First-principles data

CsCuS2 (cesium copper sulfide) in Cmcm
functional: PBEsol
density: 3.188 g/cm³
mean distance to the nearest neighbour: 2.503 Å
lattice constant a: 6.078 Å
lattice constant b: 13.42 Å
lattice constant c: 6.654 Å
mean distance from the S site to its 2 nearest neighbours: 2.188 Å

SnGe5 (tin germanide) in P21
functional: LDA
volume: 21.3 Å³ per atom

CdIn2SnO6 (cadmium indium tin oxide) in P-6m2
functional: r2SCAN+rVV10
energy of formation: -1.55 eV per atom

CsCeO2 (cesium cerium oxide) in P4/mmm
functional: MACE-MPA-0 (machine-learned potential)
remark: doubtful: it relaxed to a cell whose proportions differ from the given one's by over 8%
lowest optical phonon at the zone centre (negative if imaginary): -90.66 cm⁻¹

H2NbSbO6 in R-3
functional: AM05
mean electron mass: 0.88 electron masses

FeNi3Si2 (iron nickel silicide) in P-3m1
functional: WC
density of states within about 0.2 eV of the Fermi level: 0.577 states/eV per atom
spin polarisation near the Fermi level: -8.73 %
largest spin moment on one atom: 0.903 μB

CaCO3 in Ama2
functional: SCAN
mean electron mass: 1.04 electron masses

KBiHf2O6 (potassium bismuth hafnium oxide) in Pmm2, under uniaxial strain of +1.5% in the [010] direction
functional: SCAN
volume: 13.9 Å³ per atom